O<sub>4</sub>SnZr (space group C2/c) | DFT-r2SCAN | shear modulus: 88.9 GPa | Young's modulus (Y): 233 GPa | negative ratio of transverse to axial strain: 0.31 | ρ: 6.61 g/cm3 | bulk modulus under hydrostatic loading: 199 GPa | A^U: 0.69
Cu<sub>4</sub>Ga<sub>2</sub>MgTi (space group P4/mmm) | DFT-r2SCAN | bulk modulus B<sub>0</sub>: 124 GPa
Ag<sub>2</sub>Cu (space group I4/mmm) | DFT-r2SCAN | density of states at the Fermi energy: 0.27 per eV per atom
Ag<sub>2</sub>Mg<sub>4</sub>Y (space group P4<sub>2</sub>/mnm) | DFT-r2SCAN | V<sub>zz</sub>(Y): -0.86 ×10²¹ V/m² | (V<sub>xx</sub> − V<sub>yy</sub>)/V<sub>zz</sub> at the Y site: 0.53 | V<sub>zz</sub>(Mg): 0.66 ×10²¹ V/m² | (V<sub>xx</sub> − V<sub>yy</sub>)/V<sub>zz</sub> at the Mg site: 0.34 | magnitude of e²qQ/h at the Mg site: 3.16 MHz | highest NQR transition frequency for Mg: 0.929 MHz